Simulation summary

Q: What does HISS give for a neutral Si monovacancy (V_Si) in ZnZr2Si (Amm2) (28-atom supercell)?
A: The density of states within about 0.4 eV of the Fermi level is 0.525 states/eV per atom.

Q: What does DFT (r2SCAN) give for Bi substituting for Co (site 1 of 2) in LiCoSO4F (P-1) (1 in 4)?
A: The lattice constant a is 5.181 Å, the lattice constant b is 5.554 Å, the lattice constant c is 7.514 Å, the mean distance from the doped site to its 6 nearest neighbours is 2.315 Å and the change in volume per atom is 7.790 %.

Q: What does SevenNet-l3i5 (machine-learned potential) give for VTiHf2N4 (R-3m)?
A: The volume is 10.4 Å³/atom.

Task: estimate the DFT (r2SCAN) result for Al substituting for Ge in ScAgGe (P-6m2) (1 in 12).
Answer: substitution energy 0.12 eV

Task: estimate the hybrid DFT (HSE06) result for the (010) surface of Mg2HgSe3 (Cc) (6.4 Å film).
Answer: mean distance to the nearest neighbour 2.531 Å, distance between the film's outermost nuclei 4.455 Å and shortest distance between two atoms 2.507 Å

Task: estimate the DFT (r2SCAN) result for Rh4Fe (I4/mmm) (remark: not the ground state).
Answer: theoretical band gap 0.00 eV

Q: What does hybrid DFT (HSE06) give for Al substituting for B in In4GaBAs6 (P1) (1 in 4) (remark: doubtful: it includes the strain energy of another functional's geometry)?
A: The substitution energy is -3.02 eV.

Q: What does SevenNet-l3i5 (machine-learned potential) give for Zr4PbSr3Se12 (Pm)?
A: The formation energy is -1.45 eV/atom.